Simulation summary

DFT-r2SCAN run on W5NbB4 in Pmm2, no. 25, no spin finished: shear modulus = 202 GPa, Young's modulus = 504 GPa